crystal	system	theory	remark	result
In-Zn-O in the amorphous phase (In:Zn at. ratio 2:1)	nearest metal to an H on metal at an O vacancy holding one H (charge -1; with two electrons trapped on metals)	r2SCAN meta-GGA	such values missed their lab check; a learned potential made the glass; most sites may ionize in a larger cell; some sites aren't minima in HSE06; some sites include a lasting rearrangement of the glass; most sites are probably less stable than at charge +1	average absolute value of e²qQ/h (C_Q) for ⁶⁷Zn at 8 such sites occupied by zinc 19.0 MHz; smallest absolute ⁶⁷Zn NQCC (C_Q) of 8 sites with Zn in that position 9.3 MHz; max abs(C_Q) of ⁶⁷Zn over 8 sites where the atom is Zn 31.1 MHz; SD (1σ) of abs(C_Q) for ⁶⁷Zn over 8 Zn sites 6.7 MHz
InGaZnO4 quenched into the amorphous state at 3 K ps⁻¹	metal with a share of the trapped electrons at an O vacancy holding one H (charge -1; with two electrons trapped on metals)	r2SCAN meta-GGA	such values missed their lab check; a learned potential made the glass; most sites may ionize in a larger cell; most sites are probably less stable than at charge +1	average absolute value of e²qQ/h (C_Q) for ⁶⁷Zn at 9 such sites occupied by zinc 21.0 MHz; smallest absolute ⁶⁷Zn NQCC (C_Q) of 9 sites with Zn in that position 13.3 MHz; max abs(C_Q) of ⁶⁷Zn over 9 sites where the atom is Zn 29.3 MHz; SD (1σ) of abs(C_Q) for ⁶⁷Zn over 9 Zn sites 4.9 MHz